MgMn3S4 (P-4m2); PBEsol; conduction-band effective mass 1.76 m_e
GaAlO3 (Cm), +0.75% biaxial strain in the (100) plane; PBEsol; conduction-band effective mass 0.31 m_e
Ba2AlTaO6 (P4/mmm); PBE (remark: doubtful); conduction-band effective mass 0.43 m_e
ordered LiTa0.5Nb0.5O3 (R3); PBEsol (remark: doubtful); conduction-band effective mass 1.22 m_e
In2O3 (P3_121), +1% biaxial strain in the (11-20) plane, other dimensions held; r2SCAN+rVV10; conduction-band effective mass 0.14 m_e; vs measured: unstrained In2O3 (Ia-3): electron mass = 0.3 m_e (density-of-states)
SrAl2ZrO6 (I-42m), at 2.5 GPa; PBEsol; conduction-band effective mass 1.23 m_e
ordered Mg0.5Cd0.5Si0.5Ge0.5O3 (R3); PBEsol; conduction-band effective mass 0.30 m_e
NaSr3BiO6 (R-3c); PBE; conduction-band effective mass 0.45 m_e
ordered Si0.5Ge0.5 (R3m), +1% biaxial strain in the (11-20) plane; GFN1-xTB (tight binding) (remark: doubtful: the gap is so narrow that the bands may be inverted); conduction-band effective mass 0.31 m_e
K2TaSbO6 (P4/mmm); r2SCAN; conduction-band effective mass 0.25 m_e
ZrSiO4 (I41/amd); PBE; conduction-band effective mass 3.28 m_e
α-Si3N4, -1.5% biaxial strain in the (11-20) plane; GFN1-xTB (tight binding); conduction-band effective mass 0.84 m_e; vs measured: Si3N4 (amorphous): electron mass = 0.5 m_e (film, approximate value)
Ge2ZrHfO6 (P4/mmm); PBEsol (remark: doubtful); conduction-band effective mass 0.27 m_e
ordered Mg0.5Zn0.5Se (R-3m), -1% uniaxial strain along [0001]; WC (remark: doubtful: the gap is so narrow that the bands may be inverted); conduction-band effective mass 0.21 m_e
SnGeSiS6 (Cc); r2SCAN; conduction-band effective mass 0.63 m_e
GaAl2B2As5 (Imm2), -2% uniaxial strain along [100]; mBJ; conduction-band effective mass 0.39 m_e
Ge2SiN4 (P2_1/m), +2.4% biaxial strain in the (001) plane, other dimensions held; LDA; conduction-band effective mass 0.33 m_e
LuScSi2O7 (C2/c); r2SCAN; conduction-band effective mass 2.90 m_e
Sn3Se4S2, 2D sheet, +1% uniaxial strain in its plane, at right angles to a shortest lattice vector; PBEsol; conduction-band effective mass 0.33 m_e
Pb2BiTaO6 (Amm2), +1.12% shear strain between [001] and [100]; LDA; conduction-band effective mass 0.50 m_e
Sr2HfZrO6 (I4/m); LDA; conduction-band effective mass 0.67 m_e
YTeI, 2D sheet; r2SCAN; conduction-band effective mass 0.72 m_e
AuCl, 2D sheet; SCAN (remark: doubtful: the differences between the cells may be largely numerical noise or rounding); conduction-band effective mass 3.05 m_e
Hf2TiO6 (P-3m1); PBEsol; conduction-band effective mass 1.82 m_e
TiO2(B) (C2/m), +2% uniaxial strain along [010]; PBE; conduction-band effective mass 2.26 m_e; vs measured: unstrained TiO2 (anatase, I41/amd): electron mass = 1 m_e (single crystal)
SnO2 (P4_2/nmc); r2SCAN+SOC; conduction-band effective mass 0.18 m_e; vs measured: SnO2 (rutile, P42/mnm): electron mass = 0.24 m_e
ZnGeN2 (P2_1/c), +2% uniaxial strain along [100], other dimensions held; PBE; conduction-band effective mass 0.16 m_e
Sn3S5Se (P3m1), +2% uniaxial strain along [11-20]; PBE+D3; conduction-band effective mass 0.38 m_e
ordered InSe0.75S0.25 (P3m1); r2SCAN+D4; conduction-band effective mass 0.14 m_e
51R-SiC, +1.5% uniaxial strain along [0001]; r2SCAN; conduction-band effective mass 0.48 m_e; vs measured: unstrained SiC (α, wurtzite, P63mc): electron mass = 0.6 m_e
LiAgIn2Se4 (I-4); PBEsol; conduction-band effective mass 0.11 m_e
Cs2PNO6 (Pm), +1% biaxial strain in the (100) plane; PBEsol; conduction-band effective mass 1.01 m_e